Simulation summary

Formula, Case, Method, Remark, "E_removal (easiest site found, any ligands from the surface) [eV]"
"O/Cl:Ge(100)-(2×1) (one Cl on every dimer atom, 18.8 O nm⁻²)", "removal of one surface atom as GeO(g), 1.28 nm² surface cell", HSE06//r²SCAN+rVV10, "not checked against measurements; a rebuilt layer, which a real surface needn't reach; an upper bound", 2.19